Formula & Space group & Method & Result \\
\hline
tetragonal Rh$_{2}$Zr$_{3}$Mg & P4mm & r²SCAN & magnetic moment 0.17 μB/atom \\
hexagonal ZnV$_{4}$C$_{2}$As & P$\bar{6}$m2 & r²SCAN & unscreened Drude plasma frequency ħω_p 2.54 eV; lowest of the three principal unscreened plasma energies 2.43 eV; lowest plasmon excitation energy 18.66 eV; LSPR quality factor −ε′/ε″ (λ = 633 nm) 0.02; solar absorptance of an opaque sample 43 %; daylight transmission at 10 nm thickness 22 % \\
tetragonal Al$_{2}$Pd$_{5}$Pu & I4/mmm & r²SCAN & electron occupation of the 3p subshell per aluminum atom 2.1; occupied Al 3p band center relative to the Fermi level -4.19 eV \\
La3FeC4 & C2/m & r²SCAN & relative change in magnetic moment per unit volumetric strain, (dM/M)/(dV/V) 2.32; B 86.3 GPa \\
C14H12ClCoN11 & P21 & r2SCAN+rVV10 & electron occupation of the 1s subshell per hydrogen atom 0.6; occupied H 1s band centre relative to the VBM -7.98 eV; electron occupation of the 3p subshell per chlorine atom 5.7; occupied Cl 3p band centre relative to the VBM -1.83 eV \\
trigonal Sn$_{4}$Pd$_{9}$La$_{2}$ & P$\bar{3}$m1 & r²SCAN & minimum Pd–Sn interatomic distance 2.64 Å; distance between nearest palladium atoms 2.73 Å; minimum La–Pd interatomic distance 3.03 Å \\
triclinic CaH$_{4}$P$_{2}$O$_{8}$ & P$\bar{1}$ & r2SCAN shifted to the HSE06 gap & index of refraction at 37° to the b-axis for a wavelength of 589 nm 1.56; n(589 nm) at 19° from the a axis 1.60; index of refraction at 53° to the b-axis for a wavelength of 589 nm 1.61 \\
orthorhombic AgCu$_{2}$La$_{2}$ & Cmmm & r²SCAN & modulus of rigidity (G) 17.1 GPa; modulus of elasticity 46.7 GPa; Poisson's ratio 0.37; mass per unit volume 7.32 g/cm3; B 57.3 GPa; universal elastic anisotropy (A$_{U}$) 0.34 \\